Q: What does r2SCAN with HSE06 band edges + a polaron self-interaction correction give for aluminum incorporated on the silicon sublattice (Al_Si) in sinoite (Si₂ON₂) (dopant-favourable growth limit, (Δμ_Al, Δμ_Si) = (-2.48, -1.6) eV with respect to the elements) (remark: not checked against measurements)?
A: The formation energy at the VBM for charge state 0 is 2.46 eV.

Q: What does r2SCAN with HSE06 band edges give for scandium incorporated on the silicon sublattice (Sc_Si) in β-Si₃N₄ (dopant-favourable growth limit, (Δμ_Sc, Δμ_Si) = (-3.33, -1.6) eV with respect to the elements) (remark: not converged with the cell's size; not checked against measurements)?
A: The formation energy at the VBM for charge state -1 is 4.67 eV, the formation energy at the VBM for charge state -2 is 10.43 eV and the energy of defect formation with the Fermi level at the gap centre is 1.78 eV.